DFT results

Calculations on SiH3Cl* dissociation to SiH3* + Cl* at the (110) surface of molybdenum with RPBE//rev-vdW-DF2 (remark: not checked against measurements) yield a reaction energy for separately adsorbed reactants and products of -0.74 eV.
Calculations on a copper substitutional (Cu_{Si}) in elemental silicon (Si) (charge 0, spin 1/2, about Cs symmetry, nucleus: Cu with 4 Si at 2.28 to 2.37 Å, part of the defect, 2.37 Å from the atom with the most spin) with PBEsol on HSE06 geometries (remark: transition-metal guests' couplings missed their lab check; not the lowest state that a search found; not HSE06's ground state; a mean over unlike nuclei or directions; may be spin-contaminated; sensitive to the k-mesh; rough, as it's sensitive to the k-mesh; the orbital term is left out, and may be large) yield an axial hyperfine parameter b of copper-63 (A∥ = a_iso + 2b) of -36.8 MHz.
With TASK, we obtain for O-vacancy defect near the interface of an amorphous SiO2 film on amorphous InGaZnO4 (1.2 Å into the amorphous InGaZnO4 from interface 2, at a site bonded to 3 In) (remark: one site in one model; not converged with the cell's size; an unsure charge correction; the same calculation in HSE06 missed its lab check) a defect effective U parameter centered on charge state -1 of -0.56 eV.
Calculations on Cu self-diffusion along the Σ5 (210)[001] symmetric tilt grain boundary in fcc Cu with RPBE (remark: the same calculation in r2SCAN missed its lab check) yield a diffusion barrier of the Cu vacancy along [001] of 0.25 eV, a diffusion barrier of the Cu vacancy along [1-20] of 0.28 eV, a diffusion barrier of the Cu self-interstitial along [001] of 0.43 eV and a diffusion barrier of the Cu self-interstitial along [1-20] of 0.63 eV.
With transition-state theory on ωB97M-V//r2SCAN+rVV10, we obtain for the reaction O-H* + HfCp2Me2 → O-Hf(C5H5)2Me* + CH4 (HfCp2Me2 = bis(cyclopentadienyl)dimethylhafnium) at a full inhibitor layer of butanethiol (bound by BuSH + OH* → C4H9S* + H2O; 3.3 per nm²), less one molecule per cell, on amorphous HfO2 surface bearing 6.7 OH groups per nm² (1.19 nm² cell, gas at 10 Pa) (remark: not checked against measurements; from a constrained structure, not a true saddle; one patch of a glass that a learned potential made; the top may be a constrained point on the way into the layer; with estimated vibrations) a log₁₀ of the net reaction rate per surface site (s⁻¹) at 150 °C, side reactions ignored of 3.0, a log₁₀ of the net reaction rate per surface site (s⁻¹) at 250 °C, side reactions ignored of 1.9 and a log₁₀ of the net reaction rate per surface site (s⁻¹) at 350 °C, side reactions ignored of 1.2.
Calculations on oxygen vacancy with 2 incorporated hydrogen atoms near the interface of amorphous Al2O3 on amorphous InGaZn4O7 (6.4 Å into the amorphous InGaZn4O7 from interface 1) with r2SCAN meta-GGA (remark: one site in one model; a lower structure may be missing; the passivant doesn't stay bonded at the defect; includes a wider rearrangement of the stack; not checked against measurements) yield an EB (bound if positive) relative to 2 separate interstitial H atoms at 6.9 Å in a-InGaZn4O7, for EF = E_VBM(a-InGaZn4O7) of -0.56 eV and an interstitial-H binding energy (positive if bound) relative to 2 separate H_i 6.9 Å into amorphous InGaZn4O7, Fermi energy at the a-InGaZn4O7 gap center of -0.56 eV.
With DFT (PBEsol), we obtain for RhNiP in P4/nmm, tetragonal (r2SCAN structure) a ρ₀λ product along a (constant mean free path approximation) of 28.1 ×10⁻¹⁶ Ω m², a ρλ along the c axis at constant λ of 35.3 ×10⁻¹⁶ Ω m² and a resistivity-mean free path product ρλ in the constant-λ approximation (from the orientationally averaged conductivity) of 30.2 ×10⁻¹⁶ Ω m².
With LAK on r2SCAN geometries, we obtain for Fd-3m Ge with [Te_Ge] = 1.4×10²¹ cm⁻³ (3.12% of lattice sites) (periodic array of neutral dopants, at the undoped r2SCAN lattice, no spin-orbit coupling, conduction band edge taken at L) (remark: the same calculation in HSE06 missed its lab check) a calculated change in the gap between the host-like VBM and CBM on doping of -0.021 eV.
Calculations on a Ga atom (bonded to 4 O; 3.05 Å from the defect) at an O vacancy (charge +2; the missing O was bonded to 1 In and 2 Ga; nearest metals In at 2.2 Å, Ga at 3.0 Å, Ga at 3.0 Å, Zn at 3.1 Å and Ga at 3.4 Å) in amorphous mixed oxide of indium, gallium and zinc in the atomic proportions 1:1:2 with r2SCAN meta-GGA (remark: not checked against measurements; a learned potential made the glass; without the cell's charged background, about 0.2 eV higher per unit of positive charge; with the core hole its sign may differ) yield a Ga 1s XPS binding energy shift (initial-state approximation) referenced to the mean of all Ga sites in the defect-free film of 0.60 eV and an initial-state Ga 1s core-level shift (CLS) from the same atom's binding energy in the pristine structure of 0.47 eV.
With HSE06 hybrid DFT, we obtain for O-vacancy defect near the interface of an amorphous ZrO2 film on amorphous SiO2 (2.7 Å into the amorphous ZrO2 from interface 1, at a site bonded to 3 Zr) (remark: one site in one model; the glass itself may hold the carrier; includes a wider rearrangement of the stack; not converged with the cell's size; a lower structure may be missing; this method missed its lab check) a +2/+1 CTL referenced to the VBM of amorphous ZrO2 of 4.42 eV, a CTL (+2/+1) depth below the a-ZrO2 CBM of 0.64 eV, a +2/+1 CTL referenced to the VBM of amorphous SiO2 of 5.15 eV and a CTL (+2/+1) depth below the a-SiO2 CBM of 2.32 eV.
Calculations on tetragonal (P42/nmc) HfO2 with Al on 6.25% of the cation sites, compensating vacancies on 1.56% of the O sites and uncompensated vacancies on 3.12% of the O sites (stress-free, one quasi-random Hf30Al2O61 cell) with r2SCAN+rVV10 (remark: not checked against measurements; the tetragonal cell is distorted, and is tetragonal only on average) yield a shortest axis of the pseudocubic unit cell of 5.036 Å, a bpc (apc ≤ bpc ≤ cpc) of 5.039 Å and a longest pseudocubic axis of 5.144 Å.
With r2SCAN+rVV10, we obtain for (ethylcyclopentadienyl)(pyrrolyl)ruthenium adsorbed on bare C54-TiSi2(001) (1.57 nm² cell) (remark: not checked against measurements; the adsorbed molecule has a nearly broken bond; the slab has a lower form) a ΔE_ads for the molecularly adsorbed state (negative = stable) of -4.39 eV.
Calculations on an O atom (neighbours Ga at 1.84 Å (which has 5 O), Zn at 1.97 Å (4 O), In at 2.10 Å (4 O)) in amorphous InGaZnO4 (defect-free, quenched sample 6, 1 eV broadening, energy scale calibrated to ZnO's measured peak) with r2SCAN with a full core hole (remark: such values missed their lab check; a learned potential made the glass) yield an O K-edge absorption threshold (taken at a cross-section of 0.25 Mb) of 531.08 eV, a spectral centroid Ec of the oxygen K-edge absorption in the range 528 to 548 eV of 538.84 eV, a 1st peak energy in O K-XANES (of 3 peaks) of 534.6 eV, a position of the 2nd of 3 oxygen K-edge absorption peaks of 539.0 eV and an O K-edge absorption peak energy (3rd of 3 peaks) of 545.6 eV.
Calculations on an adlayer of atomic N on Mo/N-terminated β-Mo2N(001) (1.08 nm² cell) with rev-vdW-DF2 (remark: not checked against measurements; lies above a mixture of thinner and denser layers in rev-vdW-DF2) yield an average formation energy per adsorbate at a coverage of 3.7 nm⁻², relative to gas-phase N2 of -1.21 eV.
With scalar-relativistic ωB97M-V, we obtain for an isolated Cs⁰–W⁰ atom pair (lowest electronic state found, relative to the separate atoms) (remark: not checked against measurements; lacks spin-orbit coupling, which matters here) a V(r = 1.2 Å) of 140.4 eV, a V(r = 1.3 Å) of 94.54 eV, a V(r = 1.4 Å) of 63.36 eV, a V(r = 1.5 Å) of 42.58 eV, a V(r = 1.6 Å) of 28.50 eV and a V(r = 1.8 Å) of 12.55 eV.
Calculations on a substitutional antimony impurity at the indium site (Sb_{In}) in indium monophosphide (InP) (charge 0, atom: P with 3 In at 2.57 Å and 1 Sb at 2.65 Å, 2.7 Å from the defect) with PBEsol ΔSCF on r2SCAN geometries (remark: such values missed their lab check, which had only other elements; one k-point can split like atoms by about 0.3 eV) yield a binding-energy shift of the P 2p photoemission peak from its position in the defect-free material of -0.04 eV.